interstitial H in a-InGaZnO4 at a reduced density of 4.75 g/cm³, average over 3 sites with 2 In and 1 Ga in the first cation shell of the hydroxyl O; HSE06 (remark: a learned potential made the glass; not checked against measurements); lowest barrier for a single proton hop to another O in the +1 charge state 0.70 eV